Computed values

When the gas-phase dissociative electron attachment e⁻ + InMe2(SH) → InMe2⁻ + SH is calculated with r²SCAN-D4//ωB97X-D3(BJ) (remark: not checked against measurements), the thermochemical threshold energy at 0 K is 2.14 eV.

When dissociative electron attachment to gas-phase Bi(OH)2 producing Bi(OH)⁻ and OH is calculated with CCSD(T)//ωB97X-D3(BJ) (remark: not checked against measurements), the thermochemical threshold energy at 0 K is 1.58 eV.

We ran ωB97M-V//ωB97X-D3(BJ) on LiCl(g) + e⁻ → Li⁻(g) + Cl(g) (remark: not checked against measurements) and found that its thermochemical threshold energy at 0 K is 4.37 eV.

We ran ωB97M-V//ωB97X-D3(BJ) on the gas-phase dissociative electron attachment e⁻ + borazine → H5B3N3 (SMILES [B]1NBNBN1) + H⁻ (remark: not checked against measurements) and found that its thermochemical threshold energy at 0 K is 3.90 eV.

When the ionizing electron–IrF(CO) collision producing IrF + CO⁺ + 2e in the gas phase is calculated with PBE0-D3(BJ)//ωB97X-D3(BJ) (remark: not checked against measurements; includes a large, rough spin-orbit shift), the thermochemical threshold energy at 0 K is 17.04 eV.

When the gas-phase ion-pair formation e⁻ + Sb(NMe2) → Sb⁻ + NMe2⁺ + e⁻ is calculated with PBE0-D3(BJ)//ωB97X-D3(BJ) (remark: not checked against measurements; a ground state's spin is unsure; the ion is taken intact, though it has a lower isomer), the thermochemical threshold energy at 0 K is 9.49 eV.

When the gas-phase dissociative electron attachment e⁻ + Zr(NH2)(NMe2) → Zr(NH2) + NMe2⁻ is calculated with PBE0-D3(BJ)//ωB97X-D3(BJ) (remark: not checked against measurements; a ground state's spin is unsure), the thermochemical threshold energy at 0 K is 3.43 eV.

We ran ωB97M-V//ωB97X-D3(BJ) on the dissociation of an isolated N2H molecule into N2 and H⁻ upon capture of a free electron (parent molecule: diazenyl radical) (remark: not checked against measurements; the neutral has a lower form) and found that its thermochemical threshold energy at 0 K is -1.05 eV.

We ran r²SCAN-D4//ωB97X-D3(BJ) on the gas-phase dissociative electron attachment e⁻ + WOCl4(PMe3) → WOCl4⁻ + PMe3 (remark: not checked against measurements) and found that its thermochemical threshold energy at 0 K is -2.33 eV.

We ran PBE0-D3(BJ)//ωB97X-D3(BJ) on the gas-phase dissociative electron attachment e⁻ + HfF2(NMe2)2 → HfF2(NMe2) + NMe2⁻ (remark: not checked against measurements) and found that its thermochemical threshold energy at 0 K is 3.47 eV.

When the RhOI⁻ + I dissociation channel of electron attachment to an isolated RhOI2 molecule is calculated with B2GP-PLYP-D3(BJ)//ωB97X-D3(BJ) (remark: not checked against measurements), the thermochemical threshold energy at 0 K is -0.62 eV.

We ran B2GP-PLYP-D3(BJ)//ωB97X-D3(BJ) on the gas-phase dissociative electron attachment e⁻ + HfCl3(NHtBu) → HfCl3 + NHtBu⁻ (remark: not checked against measurements) and found that its thermochemical threshold energy at 0 K is 3.93 eV.